Computed values

According to Eliashberg theory (on r2SCAN's linear response, with PBEsol's spin-orbit correction), SnNa₂ (Cmcm) has a product λ⟨ω²⟩ of EPC constant and mean square phonon frequency of 52.2 meV² and a r2SCAN logarithmically averaged phonon energy ħω_log, with the spin-orbit coupling correction if any of 8.6 meV.
At the r2SCAN+rVV10 level, In2AsP (I-42d) shows a BTE-calculated LTC along the a axis at room temperature using r2SCAN of 35.56 W/m-K, a component of the lattice thermal conductivity tensor along b at room temperature (DFT-r2SCAN, BTE) of 35.56 W/m-K, a c-axis κ_lat at room temperature from first-principles Boltzmann transport (r²SCAN) of 33.79 W/m-K, a mean free path above which phonons carry half of the heat at room temperature (Boltzmann transport, r²SCAN) of 845.6 nm, a direction-averaged phonon thermal conductivity of the isotopically pure crystal at room temperature from the Boltzmann transport equation with r2SCAN of 35.06 W/m-K and a four-phonon scattering fraction for heat-carrying modes at room temperature from the Boltzmann transport equation with r2SCAN of 34.6 %.
According to derived from AMSET without the carriers' screening of phonons (r2SCAN's bands fitted to HSE06's, with spin-orbit coupling), and from the phonons' Boltzmann equation (r2SCAN+U), Ba3SrMo4O16 (P-4) (temperature: 900, bands: hse06, carriers: electrons, doping: 19) has a maximum n-type thermoelectric figure of merit at 900 K (κL scaled from 300 K) of 0.065.
At the HSE level, AgCuHgGeSe4 (I-4) (temperature: 300) shows a κL,c (300 K, BTE, HSE06) of 0.98 W/m-K.
According to r²SCAN, Ni₃Fe₅ (Cmmm) has a largest atomic magnetic moment of 3.01 μ_B, a volume magnetization μ0M of 2.10 T, an abs(P(EF)) of 58 % and an E(lowest non-FM order) − E(FM) of 139 meV per magnetic atom. Experiment gives Fe0.625Ni0.375 (alloy) a saturation moment per atom of 1.914 μB (2 K, mean moment, mainly fcc).
According to r2SCANh, Ti₂Ba₃O₇ (I4/mmm) has a net magnetization of 0.00 μB per atom.
According to r²SCAN, GaIn₂P₃ (I4̄m2) has a volumetric mass density of 4.56 g/cm^3, an energy above the convex hull of competing phases of 26 meV atom⁻¹ and an E_coh of 3.37 eV per atom.
At the the bands' velocities (r2SCAN, with PBEsol's spin-orbit correction) level, Al₃ZnHf₂ (R3̄m) shows a plasma frequency (r2SCAN, with any SOC correction) of 3.28 eV.